Within PBEsol, Tl impurity in Cu at 200 °C is found to have a solute-vacancy binding energy of 0.407 eV, an exchange barrier of 0.295 eV and a solute's relaxation volume of 11.5 Å³.